compound; space group; system; theory; remark; result
Pb2SnZnTe4; Pm; -; DFT-r2SCAN; -; "density 5.963 g/cm³; mean distance to the nearest neighbour 2.834 Å; lattice constant a 6.696 Å; lattice constant b 4.318 Å; lattice constant c 11.16 Å; β of the conventional cell 107.0 °"
Zr3Co4Ge4; Immm; -; PET-OMat-S (machine-learned potential); without LO-TO splitting; highest zone-center phonon 295 cm⁻¹
In4NSb2As; Cm; -; DFT (LDA); -; density of states within about 0.4 eV of the Fermi level 0.159 states/eV per atom
RbScO2; P63/mmc; -; DFT-PBEsol; -; lowest optical phonon at the zone centre (negative if imaginary) 70.01 cm⁻¹
In4SbPBi2; I-4; -; DFT-HSE06; -; formation energy -0.15 eV per atom
TiAl2; Cmmm; -3% (100) biaxial strain, out-of-plane dimension fixed; HSE03; -; calculated band gap 0.00 eV
K2HOCl; P21/m; +2% uniaxial strain along [001], other dimensions held; PBEsol+D3; -; "energy relative to the unstrained cell 1.081 meV/atom; uniaxial stress, positive in tension 0.854 GPa"
Hf2AgCu; P4mm; -; DFT (LDA); -; volume 17.0 Å³ per atom
HgMg3Se3Te; P3m1; -; DFT-r2SCAN; -; formation energy -1.10 eV per atom
InBN2; P-4m2; -; DFT-PBEsol; -; elastic Debye temperature 650.8 K
BeAg2I4; I-42m; -; PET-OMAD-S (machine-learned potential); -; formation energy -0.48 eV per atom
Sr2Bi3; Immm; -; DFT-r2SCAN; -; elastic Debye temperature 158.3 K
LaZrCo2; P4/mmm; -; DFT-PBEsol; doubtful; mean Fermi velocity 2.599 10⁵ m/s
Ga7P2As2Sb3; I-4m2; -; PET-MAD-S 1.6 (machine-learned potential); -; "shear modulus (Hill average) 38.13 GPa; Young's modulus (Hill average) 94.45 GPa; elastic constant C11 117.9 GPa; elastic constant C12 20.13 GPa; elastic constant C13 42.42 GPa; elastic constant C33 96.28 GPa"
WAs2; C2/m; -; PET-OMat-S (machine-learned potential); -; volume 17.4 Å³ per atom
K3Bi3TeS2Se3; Cm; -; DFT-r2SCAN; -; formation energy -0.88 eV per atom